First-principles data

## orthorhombic CsTmCoS3 [Cmcm]
Boltzmann equation in r2SCAN+rVV10 results
fraction of the phonon thermal conductivity carried by interband tunneling at 300 K (r2SCAN BTE): 2.87 %
mean relative phonon linewidth at 300 K (BTE, r2SCAN): 1.35 %

## tetragonal Pt5AlTe2 [I4/mmm], spin-orbit: if heavy
Ziman's formula (on r2SCAN's electron-phonon coupling, with PBEsol's spin-orbit correction) results
phonon-limited TCR at 300 K (r2SCAN, including any SOC correction): 0.348 % per K

## Sc2ZrO5 [Cmcm], temperature: 300
r2SCAN results
c-axis phonon thermal conductivity κph at T = 300 K (Boltzmann transport equation, r²SCAN meta-GGA): 14.46 W m⁻¹ K⁻¹

## trigonal CoGaTe3 [P-3m1]
r2SCAN+rVV10 results
shear modulus: 19 GPa
E-modulus: 48 GPa

## monoclinic SiPN3 [Cc]
r2SCAN results
mean atomic volume: 11 Å³ per atom

## hexagonal KDy2CuO4 [P63/mmc]
r2SCAN+U results
frequency of the highest optical mode at q = 0 neglecting LO–TO splitting: 723 1/cm
strongest IR peak intensity normalized to the sum of all IR intensities: 68 %
integrated molar absorption coefficient of the strongest IR line: 3103 km/mol per formula unit
ΣI_IR/V (all modes): 36.43 km/mol per Å³
position of the strongest IR band: 269 1/cm

## monoclinic HgTe6 [C2]
r2SCAN's bands fitted to HSE06's (with spin-orbit coupling) results
input bandgap (HSE06+SOC): 0.83 eV

## Be2Si3CN4 [I-4m2]
MPB, on r2SCAN with the gap of HSE06 results
short-wavelength limit of anomalous group-velocity dispersion in a waveguide: 488 nm

## SnGeTe2 [R3m], temperature: 900, bands: hse06, carriers: holes, doping: 19
phonons at Γ and the response to a field (r2SCAN) results
ε_static as supplied to AMSET: 90.3
effective polar optical phonon energy ħω_po: 17 meV

## Ba4IrIn [C2/c]
r2SCAN results
mean atomic volume: 40 Å³ per atom

## monoclinic Be2Mn2Al3Ir5Se16(101) surface [P2/m]
r2SCAN results
remark: may be polar
surface energy γ: 0.7 J/m²

## tetragonal BeAl2SiN4 [I-4]
r2SCAN results
mean atomic volume: 9 Å³ per atom

## LaDyTi2O5S2 [I4mm]
r2SCANh results
formation energy: -3.2 eV per atom

## orthorhombic YTaRhIrSb2 [I212121]
r2SCAN results
mean atomic volume: 21 Å³ per atom

## tetragonal ordered GaSb0.5P0.5 [I-42d]
Boltzmann equation in r2SCAN results
fraction of the phonon thermal conductivity carried by interband tunneling at 300 K (r2SCAN BTE): 0.49 %
anisotropy factor κ_lat(max)/κ_lat(min) at T = 300 K from the BTE with the r2SCAN meta-GGA: 1.12
worst-direction phonon thermal conductivity kph at 300 K (Boltzmann transport, r2SCAN): 25.44 W m⁻¹ K⁻¹
mean relative phonon linewidth at 300 K (BTE, r2SCAN): 0.50 %
average lattice thermal conductivity at 300 K (r2SCAN): 27.5 W m⁻¹ K⁻¹

## tetragonal Sm2Al3O6N [P-421m]
r2SCAN results
mean atomic volume: 13 Å³ per atom